First-principles data

r²SCAN+rVV10 predicts that Tl3Sc2CrSe6 in C2/m has an energy above hull (E_hull) of 20 meV atom⁻¹, a crystal binding energy relative to isolated atoms of 4.14 eV/atom, a ρ_calc of 6.86 g/cc and a formation energy with SOC of -1.155 eV/atom.
r²SCAN predicts that Yb3GaC in Pm-3m has a total magnetic moment per atom of 0.45 Bohr magnetons per atom.
r²SCAN gives V₄WMo₃ in Pmmm a maximum ρλ over the transport axes of 7.71 ×10⁻¹⁶ Ω m².
r²SCAN gives Ti₂Sb in P4/nmm a DOS(E_F) of 0.75 per eV per atom.
r²SCAN predicts that Y₂Pd₅Au₅ in C2/m has a stiffness coefficient c11 of 170 GPa, a stiffness coefficient c12 of 129 GPa, a stiffness coefficient c13 of 118 GPa, a stiffness coefficient c22 of 178 GPa, a stiffness coefficient c23 of 116 GPa and a stiffness coefficient c33 of 178 GPa.
r²SCAN predicts that LaPtP in P6₃/mmc has a Pt–P nearest-neighbor distance of 2.45 angstrom, a La–P nearest-neighbor distance of 3.17 angstrom and a La–Pt nearest-neighbor distance of 3.17 angstrom.
r²SCAN predicts that V₂CSe in P6₃/mmc has an ε_1 at 633 nm of -0.93 and an ε_2 at 633 nm of 12.
r²SCAN gives La₂Pd₅Zn₅ in Pmmm a V/N of 18.1 Å³/atom.